DFT results

Crystal  Case  Theory  Remark  Result
a-SiOCN containing 11 at.% H (Si40O40N18C10H14 cell)  reaction Si-O + CH3OH → Si-OCH3 + H-O of one molecule with one Si-O bond, at one 1.63 Å bond picked for a low transition state, with the attacked Si bonded to 4 O, and the leaving O to 2 Si at an angle of 144° to the bond, at the transition state  r2SCAN+rVV10  the glass is a bond-switching model  partial charge of the attacked silicon from Bader analysis 3.25 e; q_Bader(leaving O) -1.53 e; partial charge (Bader) on the molecule's O -1.32 e; Bader charge on the transferred H atom 0.63 e
Si27C18O45H54 model of porous organosilicate glass (SiCOH) with two methyls for every three silicon atoms  reaction Si-CH3 + HBr → Si-Br + CH4 of one molecule with one Si-CH3 bond, at one 1.84 Å bond picked as typical, with the attacked Si bonded to 3 O and 1 C, and the leaving C to 3 H and 1 Si at angles of 110°, 111° and 111° to the bond, at the transition state  r2SCAN+rVV10  the glass is a bond-switching model  partial charge of the attacked silicon from Bader analysis 3.16 e; q_Bader(leaving C) -0.41 e; partial charge (Bader) on the molecule's Br -0.68 e; Bader charge on the transferred H atom -0.01 e
HfSiO4 in non-crystalline form  reaction Si-O + NH3 → Si-NH2 + H-O of one molecule with one Si-O bond, at one 1.59 Å bond picked as typical, with the attacked Si bonded to 4 O, and the leaving O to 1 Si and 1 Hf at an angle of 157° to the bond, in the product  r2SCAN+rVV10  a learned potential made the glass; other bonds change too; the attacked bond doesn't fully break  partial charge of the attacked silicon from Bader analysis 3.20 e; q_Bader(leaving O) -1.40 e; partial charge (Bader) on the molecule's N -1.57 e; Bader charge on the transferred H atom 0.64 e